* CH₃CH₂CH₂/Mo(111) adsorption system: RPBE//rev-vdW-DF2 (remark: the same calculation in rev-vdW-DF2 missed its lab check) formation energy relative to CH₄(g) and H₂(g) 2.21 eV
* CHC(O)O/Ru(101̄1) adsorption system: r2SCAN+rVV10//rev-vdW-DF2 (remark: the same calculation in rev-vdW-DF2 missed its lab check) formation energy referenced to gas-phase CH₄, H₂O and H₂ 2.32 eV
* atomic H adsorbed on Si-terminated C54-TiSi2(111) precovered with 3.7 N(CH3)2 per nm², A = 1.36 nm²: optB88-vdW//rev-vdW-DF2 (remark: the same calculation in rev-vdW-DF2 missed its lab check on clean surfaces) formation energy relative to H₂(g) -0.40 eV, weakening of adsorption relative to the clean surface (positive if weaker) -0.15 eV
* O_i in a-InGaZnO₄ (quench rate 3 K/ps), at a site where it rests at charge 0 as a peroxide ion, with O bonded to Zn at 1.97 Å, Ga at 2.11 Å, In at 2.29 Å, and O bonded to Zn at 2.08 Å, Zn at 2.14 Å, Fermi level at the conduction band minimum, against ½O2: DD-PBE0 (remark: a learned potential made the glass; not checked against measurements, and a related check on crystals missed; a single hole may be bound too weakly; one site in one model) energy of formation for charge state -1 -0.09 eV
* PH adsorbed on Si-terminated tetragonal MoSi2(112): r2SCAN+rVV10//rev-vdW-DF2 (remark: the same calculation in rev-vdW-DF2 missed its lab check) formation energy relative to PH₃(g) and H₂(g) -0.93 eV
* SiN(C(CH3)(NCH3))(CH3) adsorbed on Si-terminated IrSi(011) (axes b < a < c): r2SCAN+rVV10//rev-vdW-DF2 (remark: the same calculation in rev-vdW-DF2 missed its lab check) ΔE_form (ref. CH₄(g), NH₃(g), SiH₄(g), H₂(g)) 1.74 eV
* CH₃CH(CH₂)NC(CH₃)NC(CH₂)CH₃/Cu(111) adsorption system: RPBE//rev-vdW-DF2 (remark: the same calculation in rev-vdW-DF2 missed its lab check) formation energy referenced to gas-phase CH₄, NH₃ and H₂ 11.45 eV
* adsorbed cyclo[CH(SiCl)CHCHCHCH] on the Si-terminated CoSi₂(111) surface: optB88-vdW//rev-vdW-DF2 (remark: the same calculation in rev-vdW-DF2 missed its lab check) ΔE_form (ref. HCl(g), SiH₄(g), CH₄(g), H₂(g)) 3.95 eV
* interstitial H near a-SiO₂ on a-InGaZnO₄, model 2, 0.8 Å from interface 2 in a-InGaZnO₄, bonded to 1 O for q = +1 and to 1 Ga + 1 In for q = -1, E_F at the VBM of a-InGaZnO₄, relative to H₂ molecules: HSE (remark: one site in one model; its depth differs with its charge; not checked against measurements) formation energy for a defect charge of -1 3.62 eV
* CHCNCH/Ir(111) adsorption system: RPBE//rev-vdW-DF2 (remark: the same calculation in rev-vdW-DF2 missed its lab check) formation energy referenced to gas-phase CH₄, NH₃ and H₂ 5.13 eV
* W(N(CH₃)₂) fragment adsorbed on the (110) surface of tungsten: r2SCAN+rVV10//rev-vdW-DF2 (remark: the same calculation in rev-vdW-DF2 missed its lab check) formation energy (reference phases: W(s), CH₄(g), NH₃(g), H₂(g)) 2.11 eV
* CCO adsorbed on O-precovered Rh(211) with 5.6 O atoms per nm², A = 1.07 nm²: r2SCAN+rVV10//rev-vdW-DF2 (remark: the same calculation in rev-vdW-DF2 missed its lab check on clean surfaces; the search may have missed a lower arrangement of the layer; the slab's lower magnetic state isn't used) formation energy referenced to gas-phase CH₄, H₂O and H₂ 3.17 eV, weakening of adsorption relative to the clean surface (positive if weaker) 0.46 eV